formula, symmetry, system, theory, result
beta-Ba₂TiO₄, -, -, DFT (r2SCAN), Ba-projected mean phonon frequency 98 1/cm; Ti-projected mean phonon frequency 388 1/cm; O-projected mean phonon frequency 355 1/cm
LaMgSi2, I41/amd, -, DFT (r2SCAN), dimensionless electron–phonon coupling (EPC) strength λ 0.25; share of the total EPC constant due to the three lowest-frequency phonon branches 5 %; critical temperature for superconductivity 0.00 K; anisotropic Tc 0.00 K; phonon-enhanced Sommerfeld coefficient 2.4 mJ/(K² mol of formula units); N_↑(EF) + N_↓(EF) 0.20 per eV per atom
ordered CuBSe₁.₅S₀.₅, C2, -, DFT (r2SCAN), percentage lattice strain Δa/a at 1% volume dilatation 0.33; percentage b-axis strain at 1% volumetric strain 0.31; axial strain εc (%) at a volume strain of 1% 0.35
NiCo(TeO₃)₂, C2, absolute temperature 300 K, r2SCAN+U, median mean free path of heat carriers 22 nm; κ-weighted median phonon speed 2.2 km/s; median relaxation time of heat-carrying phonons 9.2 ps
chalcopyrite-type ZnSiP₂, -, -, DFT (r2SCAN), mean on-site interatomic force constant (IFC) for Zn 119 N/m; mean on-site interatomic force constant (IFC) for Si 247 N/m; mean on-site interatomic force constant (IFC) for P 212 N/m
BaHf(BO₃)₂, R3̄c, -, DFT (r2SCAN), S11 + S12 at 0 K 4.70 1/TPa; s13(0 K) -3.55 1/TPa; s33(0 K) 16.5 1/TPa
MgZn2WN4, I-42m, -, DFT (r2SCAN), ε_inf 5.86; ionic dielectric constant 5.50; refractive index 2.42; n_max − n_min 0.160; normal-incidence reflectance below the band gap 0.173; electronic polarisability 14.6 Å³ per formula unit
Ba₃B₂S₆, C2/c, -, r2SCAN+rVV10, atomic volume 26.2 Å3/atom
Na₂CaP₂O₇, P1̄, electrons in the conduction band, r2SCAN with spin–orbit coupling, Seebeck coefficient S at T = 600 K and doping concentration 1e+18 cm⁻³ -502 μV/K; Seebeck coefficient S at T = 600 K and doping concentration 1e+19 cm⁻³ -306 μV/K; Seebeck coefficient S at T = 600 K and doping concentration 1e+20 cm⁻³ -130 μV/K
Mg₂VN₃, Cmc2₁, absolute temperature 300 K, DFT (r2SCAN), phonon frequency at 50% of cumulative κ_lat (grain size 100 nm) 160 1/cm; phonon frequency at 90% of cumulative κ_lat (grain size 100 nm) 302 1/cm
3R-NbS₂, -, -, r2SCAN+rVV10, orientation-averaged linear expansion coefficient α(300 K) 8.5 ppm/K; mean coefficient of linear thermal expansion from 300 to 1000 K 8.7 ppm/K; fully quasi-harmonic thermal expansion coefficient at 300 K 9.0 ppm/K; electronic contribution to the CTE -0.3 ppm/K; average Gruneisen parameter at 300 K 0.49; (∂P/∂T)_V at 300 K 0.91 MPa/K
CeScS₃, Pnma, absolute temperature 600 K, DFT (r2SCAN), "κL ∥ a (within one 100 nm grain) 1.1 W m⁻¹ K⁻¹; b-axis lattice thermal conductivity of a single 100 nm grain 1.1 W m⁻¹ K⁻¹; single-grain lattice thermal conductivity κl (c axis, 100 nm grain) 0.93 W m⁻¹ K⁻¹"